reaction Al(N(CH3)2)(EtCp)* → Al(N(CH3)2)* + (EtCp)* on Al-terminated Ni2Al3(10-11) by rev-vdW-DF2 (remark: this method missed its lab check) => activation barrier from the adsorbed reactant 0.39 eV
polar o-ZrO2 with 6.25% of the cations replaced by Ga and 1.56% of the O sites left vacant as compensation, clamped to the polar phase's (111) plane at +2% biaxial strain, in its own lowest orientation, one quasi-random Zr30Ga2O63 cell by r2SCAN+rVV10 => mean Bader charge of Ga 2.00 e, mean Bader charge of Zr 2.69 e, mean Bader charge of O -1.34 e
monoclinic HfO2 (space group P21/c), Mg on Hf's site next to interstitial H, net spin 1 μB at charge -2 and 0 μB at charge -3, in a metastable form at charge -2 by DFT (r2SCAN) (remark: one charge is never the lowest (negative U); the pair isn't bound at some charges; the host also self-traps holes; such energies were too low in their lab check) => vertical emission energy if radiative (hole capture at charge -3) 0.88 eV
an O vacancy near the interface of SiO2 on Si0.5Ge0.5(001) strained to Si, 2.0 Å into the amorphous SiO2 from interface 1, total charge 0, reaction: Si-Si + H2 → Si-H + H-Si by hybrid DFT (HSE06) (remark: one path at one site in one model; may include a change elsewhere in the stack; not checked against measurements) => energy of the initial state relative to the neutral site alone and H2 in the gas 0.29 eV, energy of the transition state relative to the neutral site alone and H2 in the gas 2.13 eV, energy of the final state relative to the neutral site alone and H2 in the gas -0.33 eV
ordered inverse spinel zinc orthostannate (space group P4122, No. 91), Ir(Sn) by hybrid DFT (HSE06) => distance from the Ir atom to its nearest neighbour, O (charge +2) 1.87 Å, displacement of the Ir atom from the lattice site (charge +2) 0.02 Å, distance from the Ir atom to its nearest neighbour, O (charge +1) 1.91 Å, displacement of the Ir atom from the lattice site (charge +1) 0.03 Å, distance from the Ir atom to its nearest neighbour, O (charge 0) 1.98 Å, displacement of the Ir atom from the lattice site (charge 0) 0.06 Å
the gas-phase protolysis HfCl4 + CH3C(O)OH → Hf(CH3C(O)O)Cl3 + HCl by ωB97M-V//ωB97X-D3(BJ) => Eckart tunneling factor at the highest transition state (100 °C) 1, Eckart tunneling factor at the highest transition state (200 °C) 1, Eckart tunneling factor at the highest transition state (300 °C) 1, Eckart tunneling factor at the highest transition state (400 °C) 1
cyclo[CH(SiH)CHCHCHCH] on the Si/Ti-terminated C54 TiSi2(131) surface (a < b < c setting) by rev-vdW-DF2 (remark: this method missed its lab check; some starts fell apart, so it may be short-lived) => formation energy (against SiH4(g), CH4(g) and H2(g)) 3.88 eV
reaction Al(CH3)3* → Al(CH3)2* + CH3* on Al/Ni-terminated NiAl(110) precovered with 3.0 (EtCp) per nm², 1.64 nm² cell by RPBE//rev-vdW-DF2 (remark: the saddle has no imaginary mode on a rigid slab; the layer rearranges into a higher form than its reference, and a lower one may exist) => reverse activation barrier from the separately adsorbed products 0.51 eV
amorphous mixed oxide of indium, gallium and zinc in the atomic proportions 1:3:2, 13 O atoms (those within 4 Å of the defect) at an O vacancy (charge 0; the missing O was bonded to 2 In, 1 Ga and 1 Zn; nearest metals In at 1.8 Å, Zn at 1.9 Å, In at 2.3 Å, Zn at 3.2 Å and Ga at 3.2 Å) by DFT (r2SCAN) (remark: not checked against measurements; a learned potential made the glass; includes a lasting rearrangement of the glass) => mean initial-state O 1s binding-energy shift (relative to the same atoms without the defect) 0.02 eV
the aqueous conversion of [Co(C3H4N2)3(H2O)3]²⁺ (octahedral, quartet, ligand bound by 3 ring N, protonated at ring N ×3) to [Co(C3H4N2)3(H2O)3]²⁺ (octahedral, doublet, ligand bound by 3 ring N, protonated at ring N ×3), ligand, in any protonation state: imidazole by ωB97M-V/SMD//B3LYP-D4 with 12 explicit outer waters and a learned potential's vibrations (remark: not checked against measurements; unsure by about 10 kJ/mol) => standard Gibbs energy change at 25 °C 35.0 kJ/mol
the reaction Ru(Me-amd)2(CO)2* → Ru(Me-amd)(CO)2* + Me-amd* on Ru(0001) precovered with 13.2 Al per nm², 1.59 nm² cell, Me-amd: N,N'-dimethylacetamidinate by r2SCAN+rVV10//rev-vdW-DF2 (remark: the same calculation in rev-vdW-DF2 missed its lab check on clean surfaces' barriers; the surface itself rearranges; the search may have missed a lower arrangement of the layer; DFT didn't follow the whole path) => energy of the transition state relative to the gas-phase reactant -2.04 eV
Be-substituted SiGe (F-43m, Si-site dopant fraction 6.25%, dopant concentration 1.5×10²¹ cm⁻³), ordered alloy, periodic array of neutral dopants, at the undoped r2SCAN lattice, no spin-orbit coupling by DFT (r2SCAN) (remark: not checked against measurements) => dopant scattering potential for holes (rms matrix element times cell volume, between states 0.80 Å⁻¹ apart and 0.36 eV from the band edge) 110 eV Å³
added Ir atom in a-TiO2, Fermi level at mid-gap by DFT (r2SCAN) (remark: not checked against measurements; a learned potential made the glass) => most stable charge state 3 e
wurtzite aluminum nitride, Be(Al)-Zr(Al) associate, charge +1, spin 1/2, about C1 symmetry, nucleus: Al with 4 N at 1.87 to 1.90 Å, 1.89 Å from the atom with the most spin, the higher in isotropic coupling's size of 2 such by r2SCAN on HSE06 geometries (remark: the isotropic part lacks core polarization) => isotropic ²⁷Al hyperfine coupling a -27.7 MHz, axial ²⁷Al hyperfine coupling b (A∥ = a + 2b) 0.79 MHz
bulk diffusion of nitrogen in bcc tantalum by RPBE (remark: the same calculation in r2SCAN missed its lab check) => activation energy including any defect formation 1.39 eV
Cr at the [001] Σ13 (510) symmetric tilt grain boundary in bcc Mo, substituting for Mo 3.0 Å from the boundary plane, one solute atom per 0.76 nm² by DFT (r2SCAN) (remark: this method missed its lab check) => segregation energy from a substitutional site in bulk Mo (negative if bound) -0.12 eV